Q: What does DFT-r2SCAN give for MgTiZn (space group P4/nmm)?
A: The log moment slope with log volume is 3.70 and the hydrostatic bulk modulus is 63.3 GPa.

Q: What does DFT-r2SCAN give for MnRhIr4 (space group C2/m)?
A: The sizes of spin moments (with spin-orbit coupling, Mn) is 3.51 μB.

Q: What does r²SCAN+rVV10 give for triclinic rubidium silver gold bromide (RbAgAuBr6) (space group P1, triclinic)?
A: The sizes of spin moments (with spin-orbit coupling, Ag) is 0.28 μB and the net spin moment (with spin-orbit coupling) is 0.99 μB per formula unit.

Task: estimate the DFT-r2SCAN result for Mg4InBi (space group P4/mmm).
Answer: states at the Fermi level 0.077 per eV per atom

Q: What does DFT-r2SCAN give for tetragonal Ba-Sr-La-Pt compound BaSr2LaPt (space group P4/mmm, tetragonal)?
A: The electrons per atom (filled shells, Ba 5p) is 6.0, the band centre from the Fermi level (filled shells, Ba 5p) is -14.71 eV, the electrons per atom (filled shells, La 5d) is 2.4, the band centre from the Fermi level (filled shells, La 5d) is -1.50 eV, the electrons per atom (filled shells, La 4f) is 0.1 and the band centre from the Fermi level (filled shells, La 4f) is -2.47 eV.

Q: What does DFT-HSE06 give for Nd3Au3Bi4 (space group I-43d) (remark: 4f levels left out)?
A: The theoretical band gap is 0.76 eV.

Q: What does r²SCAN + SOC give for Cs2HfIBr5 (space group I4mm)?
A: The valence spin splitting is 0.00 meV and the conduction spin splitting is 0.00 meV.

Task: estimate the DFT-r2SCAN result for Ca2Pt3GeSi4 (space group P-4m2).
Answer: plasma frequency 4.86 eV, rms Fermi velocity 6.49 ×10⁵ m/s, resistivity times mean free path 14.8 ×10⁻¹⁶ Ω m², lowest plasma frequency 2.42 eV, highest plasma frequency 5.70 eV and resistivity times mean free path along best axis 11.1 ×10⁻¹⁶ Ω m²

Task: estimate the DFT-r2SCAN result for orthorhombic CsOH (space group Pnma, orthorhombic).
Answer: distance to the next valence band 0.00 eV

Q: What does DFT-r2SCAN give for V4FeRu3 (space group Pmmm)?
A: The bulk modulus is 226 GPa.

Task: estimate the DFT-r2SCAN result for tetragonal Mg-Hf-Zr compound MgHf2Zr (space group P4/mmm, tetragonal).
Answer: plasma frequency 4.00 eV, rms Fermi velocity 3.75 ×10⁵ m/s, resistivity times mean free path 12.3 ×10⁻¹⁶ Ω m², lowest plasma frequency 2.98 eV, highest plasma frequency 4.43 eV and resistivity times mean free path along best axis 10.1 ×10⁻¹⁶ Ω m²

Task: estimate the DFT-r2SCAN result for tetragonal cesium sodium nitride (CsNaN4) (space group I41/amd, tetragonal).
Answer: magnetisation 0.17 T and spin polarisation at Fermi level 55 %

Q: What does DFT-r2SCAN give for monoclinic calcium iron iridium carbide (CaFeIrC2) (space group Cm, monoclinic)?
A: The electrons per atom (filled shells, Fe 3d) is 6.7, the band centre from the Fermi level (filled shells, Fe 3d) is -2.42 eV, the electrons per atom (filled shells, Ir 5d) is 7.3, the band centre from the Fermi level (filled shells, Ir 5d) is -4.31 eV, the electrons per atom (filled shells, C 2p) is 3.4 and the band centre from the Fermi level (filled shells, C 2p) is -4.78 eV.

Task: estimate the DFT-r2SCAN result for monoclinic yttrium copper silicide (Y2CuSi2) (space group C2/m, monoclinic).
Answer: theoretical band gap 0.00 eV

Q: What does r²SCAN+rVV10 give for NaBaSeF (space group P4/nmm)?
A: The mean Bader basin volume (Na) is 9.8 Å³, the mean Bader basin volume (Ba) is 26.0 Å³, the mean Bader basin volume (Se) is 44.6 Å³ and the mean Bader basin volume (F) is 15.0 Å³.

Task: estimate the r²SCAN+rVV10 result for rhombohedral KCePo2 (space group R-3m, rhombohedral).
Answer: electrons per atom (filled shells, Po 6p) 4.7 and band centre from the valence band top (filled shells, Po 6p) -1.80 eV

Q: What does DFT-r2SCAN give for Y2Co2SnSiC (space group Cm)?
A: The elastic constant (C11) is 211 GPa, the elastic constant (C12) is 54.4 GPa, the elastic constant (C13) is 55.8 GPa, the elastic constant (C22) is 202 GPa, the elastic constant (C23) is 98.1 GPa and the elastic constant (C33) is 174 GPa.

Q: What does DFT-HSE06 give for La15Ni8O32 (space group Cm)?
A: The sizes of the largest moments within atomic spheres (Ni) is 1.54 μB.

Task: estimate the DFT-r2SCAN result for orthorhombic Sc-Pt-Zn compound ScPtZn2 (space group Pmmn, orthorhombic).
Answer: states at the Fermi level per eV per atom of its element (Sc 3d) 0.80, states at the Fermi level per eV per atom of its element (Pt 5d) 0.16 and states at the Fermi level per eV per atom of its element (Zn 3d) 0.009

Task: estimate the DFT-r2SCAN result for YPd6Sn4 (space group P-6m2).
Answer: states at Fermi level with spin-orbit coupling 0.53 per eV per atom

Task: estimate the DFT-r2SCAN result for tetragonal Pt-Co-Al compound Pt2CoAl (space group I4/mmm, tetragonal).
Answer: mean Bader charge (Pt) -1.28 e, mean Bader charge (Co) 0.43 e and mean Bader charge (Al) 2.14 e

Task: estimate the DFT-r2SCAN result for trigonal calcium magnesium phosphide (CaMg2P2) (space group P-3m1, trigonal).
Answer: bulk over shear modulus 1.34, longitudinal sound speed 7.27 km/s, transverse sound speed 4.45 km/s, mean sound speed 4.91 km/s, Debye temperature 525 K and minimum lattice thermal conductivity 1.2 W/(m K)

Q: What does DFT-r2SCAN give for tetragonal La-Pt-In-Sn compound La2Pt3InSn4 (space group P-4m2, tetragonal)?
A: The electrons per atom (filled shells, In 5s) is 1.0, the band centre from the Fermi level (filled shells, In 5s) is -6.68 eV, the electrons per atom (filled shells, In 5p) is 2.1, the band centre from the Fermi level (filled shells, In 5p) is -4.10 eV, the electrons per atom (filled shells, Sn 5s) is 1.3 and the band centre from the Fermi level (filled shells, Sn 5s) is -8.07 eV.

Q: What does r²SCAN+rVV10 give for NH4Sm(C2O4)(SO4)·H2O (space group P21/c) (remark: 4f levels left out)?
A: The energy above hull is 13 meV/atom and the density is 3.20 g/cm³.